{"compound": "HgV2O6", "space_group": "C2/m, No. 12", "method": "r²SCAN+D4", "density [g/cm3]": 6.03, "ΔE vs. competing phases [meV per atom]": -15}
{"compound": "Sc2GeSe4", "space_group": "Fd-3m", "method": "the study of doping limits (r²SCAN+rVV10, against HSE06's band edges)", "n-type Fermi-level pinning position below the conduction band edge [eV]": 1.10, "p-type doping limit relative to the valence band maximum [eV]": -0.35, "lower of the n-type and p-type doping limits [eV]": -0.35}
{"compound": "Ir2Si", "space_group": "Pnma", "system": "(112) surface", "method": "DFT-r2SCAN", "γ_surf [J/m²]": 2.2}
{"compound": "TlIn2AlS4", "space_group": "C2/c", "method": "DFT-HSE06", "theoretical bandgap [eV]": 2.2}